First-principles data

Cd2SnSiAs4 (I-4); PET-OMAD-S (machine-learned potential); V/N 26 Å³/atom
ZrGaAl2 (I4/mmm), at 5 GPa; LDA (remark: without LO-TO splitting); ω_max(Γ) 322 cm^-1
Cd₃S₂Se₄Zn₃ (P3m1), +1.6% strain applied along the [1-100] axis; PET-OMat-S (machine-learned potential); V/N 26 Å³/atom
C₃N₃Nb₄Ta₂ (P3m1); r2SCAN; V/N 11 Å³/atom
CoV2S6 (C2/m); rVV10; density of states N(E) averaged over approximately E_F ± 0.2 eV 0.446 states/eV per atom; spin polarization near the Fermi level 68.39 %; maximum spin magnetic moment on a single atom 0.473 Bohr magnetons
Ga2AlN2P (P3m1), +1% biaxial strain in the (11-20) plane; PBEsol; electron-phonon mass enhancement parameter λ 0.243; electronic mean free path ℓ at room temperature 17.57 nm
CsTiO6Cl (P312); PBEsol; electron band mass 0.79 m₀
AgNa₂P (Cmcm); PBEsol; bulk modulus B_0 34 GPa
Hg2Zn2Se3Te (Cm); Stillinger-Weber (force field) (remark: without LO-TO splitting); ω_max(Γ) 305 cm^-1
Fr5CuO2Te (P4/mmm), -2% biaxial strain in the (110) plane; HSE06; computed band gap 1.5 eV
WZ aluminum arsenide, +1.2% strain applied along the [0001] axis; r2SCAN; mean strain normal to the load axis -0.209 %
BiCaLi (I4/mmm), at the lattice parameters of CaMgBi; PBEsol (remark: without LO-TO splitting); ω_max(Γ) 285 cm^-1
Nb₄NiPd₃Ta₄ (I4mm); PET-OMAD-S (machine-learned potential); V/N 16 Å³/atom
Cd₂Mg₂S₂Te₃Zn (Cm); r²SCAN+D3(BJ)-ATM; ε_∞ (isotropic average) 5.902; directionally averaged long-wavelength refractive index 2.429
CuAu-ordered copper indium diselenide; r2SCAN; formation energy per atom -0.6 eV/atom [measured: CuInSe2 (I-42d): formation enthalpy -0.52 eV/atom]
C₂STa₃ (P6₃/mmc); PBEsol; bulk modulus B_0 275 GPa